compound & symmetry & theory & result \\
\hline
Sc2InN3 & Pmmm & r2SCAN meta-GGA & G_VRH 135.8 GPa; modulus of elasticity (Hill average) 333.0 GPa; ν (Hill average) 0.226; polycrystalline longitudinal elastic wave velocity v_l 8.175 km s⁻¹; shear sound speed (polycrystalline) 4.864 km s⁻¹ \\
ZrPd8 & I4/mmm & EAM (force field) & G_VRH 34.52 GPa; modulus of elasticity (Hill average) 96.29 GPa; elastic stiffness constant C11 215.2 GPa; elastic stiffness constant C12 104.7 GPa; elastic stiffness constant C13 139.9 GPa; elastic stiffness constant C33 172.2 GPa \\
Zr4Nb3VW4 & P2/m & PET-OMAD-S (machine-learned potential) & G_VRH 43.47 GPa; modulus of elasticity (Hill average) 119.9 GPa; maximum phonon frequency at Γ (simulation cell) 303.2 cm^-1; ΔE_mix vs. Imma ZrNbW and Imma ZrVW 3.081 meV per atom; ν (Hill average) 0.380; polycrystalline longitudinal elastic wave velocity v_l 4.565 km s⁻¹ \\
Cs2AuPbF6 & Fm-3m & SevenNet-l3i5 (machine-learned potential) & G_VRH 8.94 GPa; modulus of elasticity (Hill average) 25.17 GPa; elastic stiffness constant C11 54.02 GPa; elastic stiffness constant C12 41.52 GPa; elastic stiffness constant C44 11.36 GPa; ν (Hill average) 0.408 \\
Hg2Zn6S5Se3 & P3m1 & DFT (PBEsol) & G_VRH 24.61 GPa; modulus of elasticity (Hill average) 65.78 GPa; elastic stiffness constant C11 98.85 GPa; elastic stiffness constant C12 50.27 GPa; elastic stiffness constant C13 44.86 GPa; elastic stiffness constant C33 128.3 GPa \\
Pb4AsSbBr2 & P2/m & PET-OMat-S (machine-learned potential) & G_VRH 14.99 GPa; modulus of elasticity (Hill average) 39.06 GPa; ν (Hill average) 0.303; polycrystalline longitudinal elastic wave velocity v_l 2.675 km s⁻¹; shear sound speed (polycrystalline) 1.422 km s⁻¹; elastic Debye temperature θ_D 147.2 K \\
Ag2SnCdCl6 & R3 & DFT-LDA & G_VRH 4.69 GPa; modulus of elasticity (Hill average) 13.67 GPa; elastic stiffness constant C11 74.23 GPa; elastic stiffness constant C12 62.46 GPa; elastic stiffness constant C13 52.01 GPa \\
Ga2AlN2P & Cm & PET-OMAD-S (machine-learned potential) & G_VRH 79.97 GPa; modulus of elasticity (Hill average) 201.1 GPa; ν (Hill average) 0.257; H_V (empirical estimate) 12.07 GPa; polycrystalline longitudinal elastic wave velocity v_l 7.288 km s⁻¹; shear sound speed (polycrystalline) 4.168 km s⁻¹ \\
In4N3P & Cm & r2SCAN meta-GGA & G_VRH 43.81 GPa; modulus of elasticity (Hill average) 115.9 GPa; ν (Hill average) 0.323; H_V (empirical estimate) 6.616 GPa; polycrystalline longitudinal elastic wave velocity v_l 5.205 km s⁻¹; shear sound speed (polycrystalline) 2.662 km s⁻¹ \\
ScAl2N3 & I-4m2 & PET-OMat-S (machine-learned potential) & G_VRH 77.60 GPa; modulus of elasticity (Hill average) 201.7 GPa; elastic stiffness constant C11 315.4 GPa; elastic stiffness constant C12 54.83 GPa; elastic stiffness constant C13 134.0 GPa; elastic stiffness constant C33 235.2 GPa \\
Zr4Fe2Pt2Bi3Sb & C2 & PET-OMat-S (machine-learned potential) & G_VRH 59.18 GPa; modulus of elasticity (Hill average) 153.4 GPa; ν (Hill average) 0.296; polycrystalline longitudinal elastic wave velocity v_l 4.419 km s⁻¹; shear sound speed (polycrystalline) 2.380 km s⁻¹; elastic Debye temperature θ_D 284.9 K \\
CsK3Zn2Se4 & Cm & PET-MAD-S 1.6 (machine-learned potential) & G_VRH 8.97 GPa; modulus of elasticity (Hill average) 23.64 GPa; ν (Hill average) 0.318; polycrystalline longitudinal elastic wave velocity v_l 3.012 km s⁻¹; shear sound speed (polycrystalline) 1.555 km s⁻¹; elastic Debye temperature θ_D 164.6 K \\